Computed values

* Lu3S8Sc [P1, triclinic]: GGA-PBEsol static dielectric constant κ 13.0
* Cs2NaLiSe2 [P-4m2]: r²SCAN static dielectric constant κ 10.2
* Ca4HIN2 [R-3m, rhombohedral]: r²SCAN static dielectric constant κ 15.1
* orthorhombic LaScO3 [Pnma]: GGA-PBEsol static dielectric constant κ 31.3 [experiment: static permittivity = 30 (298 K)]
* Ba4SeS5 [Cm]: r2SCAN+D3(BJ)-ATM static dielectric constant κ 17.2
* Rb2Zn2OSe2 [C2/m], +2% uniaxial strain along [100], other dimensions held: GGA-PBEsol static dielectric constant κ 10.5
* KInO2 [P63/mmc], -1% biaxial strain in the (11-20) plane: r2SCAN+D4 static dielectric constant κ 9.2
* As7P5Ru3 [P1, triclinic], under uniaxial strain of +2% in the [010] direction: GGA-PBEsol (remark: doubtful) static dielectric constant κ 26.2
* AlCsS2 [Ama2, orthorhombic]: GGA-PBEsol static dielectric constant κ 8.1
* Ba4Bi4InTl3 [Cm, monoclinic], at the lattice parameters of Ba4Tl3InSb4: r²SCAN (remark: doubtful) static dielectric constant κ 17.9
* FInO [P21/c, monoclinic]: GGA-PBEsol (remark: doubtful) static dielectric constant κ 12.9
* BeCdO2 [I-42d], at 3 GPa: PBEsol+D3(BJ)-ATM static dielectric constant κ 11.5
* ordered Mg0.25Cd0.75Se [P-43m, cubic]: GGA-PBEsol (remark: doubtful) static dielectric constant κ 9.9
* AlAsGa2P2 [Cm, monoclinic], [100] axis strained by +1.6%, remaining dimensions unchanged: GGA-PBEsol (remark: doubtful) static dielectric constant κ 12.9
* Ti2Pt2SnSi [R3m]: GGA-PBEsol (remark: doubtful) static dielectric constant κ 24.6
* Ba3O2S [P-3m1, trigonal]: GGA-PBEsol static dielectric constant κ 65.2
* Cd2S4Sn [I-42m, tetragonal]: r²SCAN static dielectric constant κ 8.6
* BrCl3F4Rb2Sc2 [I4mm, tetragonal]: r2SCAN+D3(BJ) static dielectric constant κ 6.9
* AlO3Y [Imma, orthorhombic], under uniaxial strain of -1% in the [100] direction: GGA-PBEsol static dielectric constant κ 21.8 [experiment: unstrained AlO3Y (Pnma): static permittivity = 15.7 (at 10 GHz)]
* Cs2H6InNa [Fm-3m, cubic], P = 3 GPa: PBEsol+D3(BJ)-ATM static dielectric constant κ 9.0
* Zn4AsPN6 [Cm], +1% biaxial strain in the (010) plane: r²SCAN static dielectric constant κ 10.9
* NaGeCl3 [R3c]: GAM (remark: doubtful) static dielectric constant κ 5.7
* K6OTe2 [Fm-3m, cubic]: r2SCAN+D3(BJ)-ATM static dielectric constant κ 8.1
* AlCsF6Zn [P312, trigonal]: GGA-PBEsol static dielectric constant κ 5.6
* BaLa2SnO6 [R3], +3% uniaxial strain along [0001], other dimensions held: GGA-PBEsol static dielectric constant κ 20.9
* BeO2 [Pa-3, cubic], (001) in-plane biaxial strain of +1%: r²SCAN static dielectric constant κ 16.8
* In2MgSSeTe2 [P1, triclinic]: GGA-PBEsol (remark: doubtful) static dielectric constant κ 11.1
* ordered SrSe0.8Te0.2 [Immm, orthorhombic]: r²SCAN static dielectric constant κ 10.9
* ScAlO3 [P21/m], +1.5% biaxial strain in the (100) plane: GGA-PBEsol static dielectric constant κ 10.7
* ClF6K [R-3, rhombohedral], under uniaxial strain of +1.5% in the [11-20] direction: r2SCAN+D3(BJ) static dielectric constant κ 10.6
* Ca2LaNbO6 [R3, rhombohedral], P = 4 GPa: GGA-PBEsol static dielectric constant κ 20.0 [experiment: Ca2LaNbO6 (P21/c) at ambient pressure: static permittivity = 20.6 (ceramic, at 9.4 GHz)]
* Ag2BaCaF2Te2 [P4mm, tetragonal]: GGA-PBEsol static dielectric constant κ 16.8